strontium iron silver oxide (Sr2FeAgO6) (R-3) was studied in HSE06, where its maximum site-projected spin moment equals 3.150 μ_B. Within mBEEF, manganese platinum oxide (MnPtO3) (R-3) is found to have a maximum site-projected spin moment of 4.457 μ_B. Within r²SCAN, vanadium lead oxide (VPbO2) (R-3m) (+2% uniaxial strain along [11-20]) is found to have a maximum site-projected spin moment of 1.577 μ_B. Within PBEsol+U, gadolinium vanadium oxide (GdVO4) (P4/nbm) is found to have a maximum site-projected spin moment of 6.848 μ_B. vanadium selenide (VSe) (P63/mmc) (+2% uniaxial strain along [0001], other dimensions held) was studied in SCAN (remark: not the ground state), where its maximum site-projected spin moment equals 2.658 μ_B. manganese telluride (MnTe) (Cmc21) (+1.2% biaxial strain in the (100) plane) was studied in LDA, where its maximum site-projected spin moment equals 4.488 μ_B. Experimentally, unstrained MnTe (NiAs type, P63/mmc) has an ordered moment of 5 μB (for Mn). Ga2MnO2S2 (C2) was studied in HSE06 (remark: not the ground state; doubtful: two programs disagree under PBEsol), where its maximum site-projected spin moment equals 4.311 μ_B. CsErS2 (R-3m) (-1.2% biaxial strain in the (0001) plane) was studied in LDA+U, where its maximum site-projected spin moment equals 2.918 μ_B. F6InSbV (P3) was studied in r²SCAN+rVV10, where its maximum site-projected spin moment equals 2.355 μ_B. aluminum vanadium chloride (AlVCl6) (R-3) was studied in SCAN, where its maximum site-projected spin moment equals 1.886 μ_B. Within HLE17, the Mn-Co-Al compound Mn2CoAl (F-43m) (-1% uniaxial strain along [001]) is found to have a maximum site-projected spin moment of 3.761 μ_B. zinc nickel oxide (Zn5NiO6) (C2/m) (+1.5% shear strain between [100] and [010]) was studied in r²SCAN, where its maximum site-projected spin moment equals 1.659 μ_B, its E_strain equals 0.546 meV per atom and its τ_shear equals 1.213 GPa.